Relaxed structures from a DFT study of the gas-phase protolysis Ti(CH3CH(CH3)O)4 + CH3OH → Ti(CH3CH(CH3)O)3(CH3O) + CH3CH(CH3)OH

They can include metastable forms and fragments. Learned potentials proposed many of the starting structures.

The products' complex (13 C, 32 H, 5 O and 1 Ti atoms, singlet), relaxed in ωB97X-D3(BJ):
51
pbc="F F F"
Ti 0.114 -0.389 -0.638
C -3.414 -1.021 -0.17
H -3.073 -0.11 0.346
H -4.503 -0.953 -0.326
H -3.21 -1.889 0.476
C -2.684 -1.166 -1.502
H -3.02 -2.098 -1.995
C -2.95 0.008 -2.439
H -2.387 -0.113 -3.378
H -2.635 0.947 -1.96
H -4.022 0.079 -2.684
O -1.292 -1.303 -1.277
C 2.172 0.975 2.295
H 2.141 2.075 2.257
H 2.682 0.672 3.223
H 1.142 0.592 2.321
C 2.904 0.419 1.087
H 2.945 -0.68 1.167
C 4.306 0.988 0.923
H 4.803 0.573 0.031
H 4.926 0.738 1.798
H 4.269 2.085 0.823
O 2.105 0.747 -0.068
C -0.218 3.011 -1.371
H -0.058 4.101 -1.361
H -1.051 2.79 -2.057
H 0.691 2.528 -1.761
C -0.534 2.495 0.03
H 0.32 2.732 0.691
C -1.798 3.119 0.611
H -2.001 2.71 1.613
H -2.665 2.898 -0.033
H -1.695 4.213 0.693
O -0.689 1.09 0.015
C -0.69 -1.992 2.536
H -1.281 -2.758 3.064
H 0.046 -1.572 3.241
H -1.369 -1.183 2.224
C 0.021 -2.586 1.322
H -0.738 -3.019 0.642
C 1.017 -3.673 1.708
H 1.516 -4.071 0.811
H 0.512 -4.505 2.226
H 1.788 -3.262 2.38
O 0.708 -1.562 0.625
C 0.846 -0.647 -3.498
H 0.031 -1.391 -3.53
H 1.742 -1.09 -3.968
H 0.541 0.229 -4.1
O 1.135 -0.262 -2.178
H 2.554 0.484 -0.885

The reactants' complex (13 C, 32 H, 5 O and 1 Ti atoms, singlet), relaxed in ωB97X-D3(BJ):
51
pbc="F F F"
Ti 0.191 -0.279 -0.244
C -0.365 1.738 -3.148
H -1.15 1.746 -2.376
H -0.378 2.711 -3.665
H -0.602 0.949 -3.88
C 0.995 1.472 -2.511
H 1.189 2.258 -1.757
C 2.128 1.48 -3.531
H 1.956 0.708 -4.299
H 3.09 1.27 -3.038
H 2.2 2.459 -4.033
O 0.982 0.214 -1.855
C -3.331 -0.026 -0.767
H -2.861 0.932 -0.494
H -4.406 0.028 -0.533
H -3.218 -0.173 -1.852
C -2.666 -1.169 -0.005
H -3.158 -2.118 -0.292
C -2.776 -1.003 1.508
H -2.288 -1.844 2.023
H -3.831 -0.965 1.824
H -2.283 -0.07 1.823
O -1.307 -1.29 -0.387
C -1.365 3.037 1.685
H -1.485 3.712 0.822
H -2.293 2.456 1.799
H -1.225 3.649 2.591
C -0.174 2.111 1.467
H -0.075 1.431 2.334
C 1.137 2.869 1.295
H 1.962 2.161 1.126
H 1.367 3.463 2.194
H 1.074 3.553 0.433
O -0.418 1.316 0.316
C 2.788 -1.252 2.89
H 3.314 -2.077 3.397
H 3.538 -0.566 2.469
H 2.197 -0.701 3.64
C 1.877 -1.784 1.789
H 2.487 -2.326 1.043
C 0.803 -2.725 2.323
H 0.18 -2.205 3.069
H 0.149 -3.062 1.505
H 1.255 -3.61 2.8
O 1.272 -0.686 1.134
C 0.375 -3.271 -1.772
H 0.982 -3.974 -2.366
H -0.077 -3.807 -0.927
H -0.437 -2.856 -2.389
O 1.194 -2.237 -1.23
H 1.487 -1.648 -1.946
